## tetragonal titanium gallium carbide (Ti6Ga2C) (P4/mmm), neutral Ti monovacancy (12-fold site), periodic cell with 36 atoms
r2SCAN+D3(BJ)-ATM results
density of states within about 0.4 eV of the Fermi energy: 0.895 states/eV per atom

## β-Sr2GeN2
N12-SX results
theoretical band gap: 0.0 eV

## rhombohedral V5Co8 intermetallic (R-3m), (10-11) surface plane, thickness t = 11.8 Å
DFT-PBEsol results
remark: doubtful
density of states within about 0.2 eV of the Fermi energy: 1.221 states/eV per atom
spin polarization near the Fermi level: -19.77 %
max. atomic spin moment m_s: 1.176 Bohr magnetons

## cubic TiAuCu2 intermetallic (Fm-3m)
DFT (LDA) results
density of states within about 0.4 eV of the Fermi energy: 0.631 states/eV per atom

## monoclinic strontium gallium niobium oxide (SrGaNbO5) (C2/c)
HSE06+BSE results
binding energy E_bind of the lowest momentum-direct exciton: 0.802 eV
optical reflectivity at a wavelength of 589 nm: 13.73 %
refractive index at a wavelength of 589 nm: 2.177

## orthorhombic Hf5Ga intermetallic (Cmmm), Ga-site Li, 1 in every 6 substituted
r2SCAN+SOC results
density of states within about 0.4 eV of the Fermi energy: 0.965 states/eV per atom

## tetragonal ScZn2Ga intermetallic (P4/mmm), neutral Ga monovacancy, 32-site supercell, all Δμ = 0 relative to the elemental phases
PET-OMat-S (machine-learned potential) results
formation energy: 1.6 eV

## monoclinic Zn3GeTe2F6 (C2), neutral F monovacancy (site 3 of 3), periodic cell with 36 atoms
DFT-PBEsol results
theoretical E_LUMO − E_HOMO: 0.419 eV

## hexagonal Sc4C2SSe (P-6m2), C-site P, 1 in every 8 substituted
DFT-HSE06 results
substitutional energy: -1.2 eV

## monoclinic ordered MoSi0.5Ge1.5 (Cm), neutral Mo monovacancy (next to 8 Ge and 2 Si), 36-site supercell, all Δμ = 0 relative to the elemental phases
DFT-r2SCAN results
formation energy: 2.7 eV

## Ca3Mg2Cu2As4 (P-3m1)
DD-r2SCANH results
theoretical largest spacing between adjacent energy levels near the Fermi level: 1.036 eV
theoretical E_LUMO − E_HOMO: 1.036 eV

## tetragonal Sc2RhIn8 intermetallic (P4/mmm), neutral native In interstitial, periodic cell with 33 atoms
SCAN+rVV10 results
density of states within about 0.4 eV of the Fermi energy: 0.395 states/eV per atom